compound	symmetry	system	method	remark	γ_surf [J m-2]
ordered AlP0.5As0.5(11-20)	R3m, rhombohedral	5.9 Å thick	DFT-PBE	-	0.9
ordered Hf0.5Zr0.5C(0 1 0)	Pmmn, orthorhombic	4.6 Å thick	DFT-PBEsol	-	2.0
tetragonal WSi2	I4/mmm	(001) surface, 7.8 Å film	rev-vdW-DF2	doubtful: it includes the strain energy of another functional's geometry	2.7
AlCu	P4/mmm	(110) surface, 5.9 Å film	PET-OMAD-S (machine-learned potential)	-	1.3